Computed values

Within r²SCAN+D3, monoclinic CaF2·4H2O (C2) is found to have a total magnetic moment per atom of 0.00 Bohr magnetons per atom.
Within DFT (r2SCAN), B33 ZrNi is found to have a total magnetic moment per atom of 0.00 Bohr magnetons per atom.
tetragonal Y3Co2C2 (I-4m2) was studied in DFT-PBEsol, where its total magnetic moment per atom equals 0.00 Bohr magnetons per atom.
rhombohedral LuPtI (R-3m) was studied in r²SCAN+D3, where its total magnetic moment per atom equals 0.00 Bohr magnetons per atom.
Within DFT-PBE, HgMnCrF6 (P42/mmc) is found to have a total magnetic moment per atom of 0.86 Bohr magnetons per atom.
Cs2AgF6 (Cmc21) was studied in r²SCAN+rVV10 (remark: the magnetic order is undecided), where its total magnetic moment per atom equals 0.00 Bohr magnetons per atom.
monoclinic lithium nickel dioxide (LiNiO2) (P2_1/c) was studied in DFT (r2SCAN) (remark: the magnetic order is undecided), where its total magnetic moment per atom equals 0.00 Bohr magnetons per atom.
Within DFT (r2SCAN), Li7Sn3 (P21/m) is found to have a total magnetic moment per atom of 0.00 Bohr magnetons per atom.